DFT results

Crystal & Case & Theory & Remark & Intrinsic coercive field from the maximum slope of the switching path, forward [MV/cm] & E$_c$,int from the path's maximum slope, backward direction [MV/cm] \\
\hline
o-ZrO$_2$ (Pca2₁, polar) & +3% biaxially strained (111) film, homogeneous polarization reversal along the T-phase path & r²SCAN & the same calculation in r2SCAN+rVV10 missed its lab check; the tetragonal structure is no minimum here, so the path may pass by others; real films switch at far lower fields & 3.7 & 3.2 \\
Mo-doped polar orthorhombic (Pca2_1) HfO$_2$ with Mo on 12.5% of the cation sites and compensating vacancies on 6.25% of the cation sites & zero stress, single Hf$_{26}$Mo$_4$O$_{64}$ SQS, homogeneous polarization switching via the tetragonal phase & LDA & the same calculation in r2SCAN+rVV10 missed its lab check; the tetragonal structure is distorted; real films switch at far lower fields & 27.9 & 22.0 \\
wurtzite AlN with 25% Yb on the cation sublattice & no applied stress, one quasirandom Al$_{36}$Yb$_{12}$N$_{48}$ supercell, single-domain homogeneous reversal by way of the h-BN-type structure & r²SCAN+rVV10 & this method missed its lab check; real films switch at far lower fields & 24.6 & 22.7 \\
wurtzite Al$_{0.83}$Sc$_{0.17}$N with 16.7% Gd on the cation sublattice & no applied stress, one quasirandom Al$_{32}$Sc$_8$Gd$_8$N$_{48}$ supercell, single-domain homogeneous reversal by way of the h-BN-type structure & r²SCAN & the same calculation in r2SCAN+rVV10 missed its lab check; real films switch at far lower fields & 21.3 & 24.1 \\
polar orthorhombic ZrO$_2$ (space group 29) with cation-site Mg at 3.12% and compensating O vacancies on 1.56% of the O sublattice & (001) thin film, in-plane biaxial strain +2%, one Zr$_{31}$MgO$_{63}$ quasirandom supercell, homogeneous ferroelectric switching along the polar/spacer layer-exchange path & r²SCAN+rVV10 & this method missed its lab check; the path passes a structure below both polar states; real films switch at far lower fields & 30.4 & 21.7 \\
yttrium- and cerium-doped Pca2_1 Hf$_{0.5}$Zr$_{0.5}$O$_2$ with the two dopants on 6.25% and 3.12% of the cation sites respectively and 1.56% of the O sites vacant for charge compensation & zero stress, single Zr$_{15}$Hf$_{14}$Y$_2$CeO$_{63}$ SQS, homogeneous polarization switching via the tetragonal phase & PBEsol & the same calculation in r2SCAN+rVV10 missed its lab check; real films switch at far lower fields & 9.8 & 6.7 \\
polar orthorhombic ZrO$_2$ (space group 29) with cation-site Bi at 18.8% and compensating O vacancies on 4.69% of the O sublattice & no applied stress, one quasirandom Zr$_{26}$Bi$_6$O$_{61}$ supercell, single-domain homogeneous reversal, Pbcm-mediated, O crossing from one side of the cation planes to the other & r²SCAN+rVV10 & this method missed its lab check; a more distorted form of the stress-free polar phase is lower; real films switch at far lower fields & 15.5 & 10.5 \\
polar Pca2₁ phase of ZrO$_2$ with 6.25 cat.% Ge & (111) thin film, in-plane biaxial strain +1%, one Zr$_{30}$Ge$_2$O$_{64}$ quasirandom supercell, homogeneous ferroelectric switching along the polar/spacer layer-exchange path & LDA & the same calculation in r2SCAN+rVV10 missed its lab check; real films switch at far lower fields & 5.8 & 5.8 \\
wurtzite AlN with 8.33% Lu on the cation sublattice & (0001) layer under equibiaxial strain of +2%, one Al$_{44}$Lu$_4$N$_{48}$ special quasi-random cell, domain-wall-free polarity inversion through the h-BN-like layered structure & LDA & the same calculation in r2SCAN+rVV10 missed its lab check; real films switch at far lower fields & 24.1 & 24.1 \\
polar orthorhombic Hf$_{0.5}$Zr$_{0.5}$O$_2$ (space group 29) with cation-site Cd at 9.38% and compensating O vacancies on 4.69% of the O sublattice & no applied stress, one quasirandom Zr$_{15}$Hf$_{14}$Cd$_3$O$_{61}$ supercell, single-domain homogeneous reversal, Pbcm-mediated, O crossing from one side of the cation planes to the other & r²SCAN & the same calculation in r2SCAN+rVV10 missed its lab check; the polar phase is strongly distorted; a more distorted form of the stress-free polar phase is lower; real films switch at far lower fields & 20.8 & 24.9 \\
polar orthorhombic (Pca21) HfO2 with Ta on 12.5% of the cation sites and compensating vacancies on 3.12% of the cation sites & stress-free, one quasi-random Hf27Ta4O64 cell, uniform polarization reversal with the polar and spacer layers swapping roles & r²SCAN+rVV10 & this method missed its lab check; real films switch at far lower fields & 11.3 & 16.3 \\
polar Pca2₁ phase of Hf$_{0.5}$Zr$_{0.5}$O$_2$ with 3.12 cat.% Te & zero stress, single Zr$_{16}$Hf$_{15}$TeO$_{64}$ SQS, homogeneous polarization switching via the tetragonal phase & LDA & the same calculation in r2SCAN+rVV10 missed its lab check; real films switch at far lower fields & 17.0 & 17.0 \\
wz-ZnO:Mg (50 at.% of cations) with Mg in unbroken [0001] columns & Zn$_{24}$Mg$_{24}$O$_{48}$ cell at zero stress, uniform ferroelectric switching through the h-BN-like structure & PBEsol & the same calculation in r2SCAN+rVV10 missed its lab check; real films switch at far lower fields & 10.8 & 10.8 \\
wurtzite GaN with Be on 2.08% of the cation sites and O on 2.08% of the anion sites & stress-free, one quasi-random Ga47BeN47O cell, uniform polarization reversal through the layered hexagonal structure & r²SCAN & the same calculation in r2SCAN+rVV10 missed its lab check; real films switch at far lower fields & 37.4 & 37.2 \\
polar o-phase HfO$_2$ with Zr replacing 75% of the cations plane by plane, in adjacent cation planes normal to its b axis & zero stress, Zr$_{24}$Hf$_8$O$_{64}$ supercell, homogeneous switching with the polar and spacer layers exchanging roles & r²SCAN & the same calculation in r2SCAN+rVV10 missed its lab check; another path to the same state is lower; real films switch at far lower fields & 14.0 & 14.1 \\
Hf$_{0.5}$Zr$_{0.5}$O$_2$ (polar orthorhombic, No. 29) doped with Al and Ta on 6.25% and 6.25% of the cation sites respectively & no applied stress, one quasirandom Hf$_{14}$Zr$_{14}$Al$_2$Ta$_2$O$_{64}$ supercell, single-domain homogeneous reversal, Pbcm-mediated, O crossing from one side of the cation planes to the other & r²SCAN & the same calculation in r2SCAN+rVV10 missed its lab check; real films switch at far lower fields & 15.9 & 17.1 \\